{"formula": "Mg2Pd2TeSeO12", "sg": "C2", "xc": "LDA", "theoretical minimum direct energy gap [eV]": 1.795}
{"formula": "Pb7S3Se3Te", "sg": "R3m", "xc": "r²SCAN", "theoretical minimum direct energy gap [eV]": 0.663}
{"formula": "ordered Al0.5Ga0.5N", "sg": "P3m1", "xc": "GW (G0W0 from PBE)", "theoretical minimum direct energy gap [eV]": 4.122}
{"formula": "SrZn2O3", "sg": "Immm", "xc": "BLYP", "theoretical minimum direct energy gap [eV]": 2.145}